DFT results

Within LDA, In2GaSb2As (Imm2) (remark: without LO-TO splitting) is found to have a highest phonon wavenumber at q = 0 (without LO–TO splitting) of 225 1/cm.

Within r2SCAN, LaYO3 (P-3m1) (+1% biaxial strain in the (10-10) plane) (remark: without LO-TO splitting) is found to have a highest phonon wavenumber at q = 0 (without LO–TO splitting) of 545 1/cm.

GaB<sub>6</sub>P<sub>7</sub> (R3m, no. 160) was studied in MACE-MPA-0 (machine-learned potential) (remark: without LO-TO splitting), where its highest phonon wavenumber at q = 0 (without LO–TO splitting) equals 611 1/cm.

Within PET-OMat-S (machine-learned potential), GaAlNP (P3m1, no. 156) (at a pressure of 6 GPa) (remark: without LO-TO splitting) is found to have a highest phonon wavenumber at q = 0 (without LO–TO splitting) of 713 1/cm.

Within rigid-ion Morse (force field), ZnSnO3 (C2/m) (remark: without LO-TO splitting) is found to have a highest phonon wavenumber at q = 0 (without LO–TO splitting) of 786 1/cm.

Within PBE, ordered PbZr<sub>0.5</sub>Ti<sub>0.5</sub>O<sub>3</sub> (Pmm2, no. 25) (remark: without LO-TO splitting) is found to have a highest phonon wavenumber at q = 0 (without LO–TO splitting) of 718 1/cm.

Within rev-vdW-DF2, YSn<sub>3</sub> (Fm-3m, no. 225) (remark: without LO-TO splitting) is found to have a highest phonon wavenumber at q = 0 (without LO–TO splitting) of 96 1/cm.

InGaAlSb3 (P3m1) was studied in r2SCAN+D3(BJ) (remark: without LO-TO splitting), where its highest phonon wavenumber at q = 0 (without LO–TO splitting) equals 324 1/cm.